{"formula": "otherwise H-terminated Si(001)(2×1) capped by a single Ge layer", "case": "those unreacted Ge-H bonds that were held in place (14 per cell) around the step SiH2* → Si* + H2(g) (bridging the two atoms of one dimer (Ge and Ge)), computational cell 2.4 nm² in area", "xc": "finite-field PBEsol", "remark": "not checked against measurements; each bond is taken as a local mode", "total stretching-mode intensity I_IR before the reaction step (surface-normal field) [km/mol]": 239}
{"formula": "hydroxylated α-Al2O3(0001) (15.3 bridging OH/nm²)", "case": "those unreacted O-H bonds that were held in place (13 per cell) around the step O-H* + MoOCl4 → O-MoOCl3* + HCl, computational cell 1.4 nm² in area", "xc": "finite-field PBEsol", "remark": "not checked against measurements; the product may have lower forms; each bond is taken as a local mode", "summed IR stretch intensity (after the step, E ⊥ surface) [km/mol]": 98}
{"formula": "(101) surface of α-cristobalite SiO2 with 4.9 Q³ silanols/nm²", "case": "those unreacted O-H bonds that were held in place (3 per cell) around the step O-HfBr3* + H2O → O-HfBr2(OH)* + HBr (earlier: HfBr4 binds at O-H and loses Br as HBr), computational cell 1.6 nm² in area", "xc": "finite-field PBEsol", "remark": "not checked against measurements; the product may have lower forms; each bond is taken as a local mode", "summed IR stretch intensity (after the step, E ⊥ surface) [km/mol]": 298}
{"formula": "InGaZnO4 (amorphous, surface OH: 6.9 nm⁻²)", "case": "those unreacted O-H bonds that were held in place (5 per cell) around the step O-H* + O-HfCl3* → (O)2HfCl2* + HCl (earlier: HfCl4 binds at O-H and loses Cl as HCl), computational cell 1.2 nm² in area", "xc": "finite-field PBEsol", "remark": "not checked against measurements; one small patch, and a learned potential made the glass; each bond is taken as a local mode", "total stretching-mode intensity I_IR before the reaction step (surface-normal field) [km/mol]": 99}